HSE06 ΔSCF on r²SCAN geometries predicts that an In atom (neighbours O at 2.14, 2.15, 2.17, 2.21 and 2.21 Å; H at 1.87 Å; nearest metal Ga at 3.08 Å; 1.87 Å from the defect) at an O vacancy holding one H (charge +1; as H on metal; the missing O was bonded to 2 In and 1 Ga; nearest metals In at 1.9 Å, In at 2.1 Å, Ga at 2.7 Å, Ga at 3.1 Å and Ga at 3.4 Å) in amorphous In-Ga-Zn oxide (In:Ga:Zn = 3:2:1) (remark: not checked against measurements; a learned potential made the glass; without the cell's charged background, about 0.2 eV higher per unit of positive charge) has an In 3d core-level shift (CLS) from the mean In binding energy in the pristine film of -0.14 eV.